Computed values

Q: What does HSE06 give for P1 Sc4 Se3 [Pm3̄m, cubic] (remark: without LO-TO splitting)?
A: The highest phonon wavenumber at q = 0 (without LO–TO splitting) is 295 cm^-1.

Q: What does SevenNet-l3i5+D3(BJ) (machine-learned potential) give for Cd1 Te3 Zn2 [Cc, monoclinic] (remark: without LO-TO splitting)?
A: The highest phonon wavenumber at q = 0 (without LO–TO splitting) is 194 cm^-1.

Q: What does PET-OMAD-S (machine-learned potential) give for Cu1 Sc1 Sn1 [P6₃mc, hexagonal] (in the CuTiSn lattice) (remark: without LO-TO splitting)?
A: The highest phonon wavenumber at q = 0 (without LO–TO splitting) is 309 cm^-1.

Task: estimate the LDA result for Ag1 Cd2 In1 S4 [I4̄2m, tetragonal] ((001)-plane biaxial strain: -4.5%, cell clamped out of plane) (remark: without LO-TO splitting).
Answer: highest phonon wavenumber at q = 0 (without LO–TO splitting) 363 cm^-1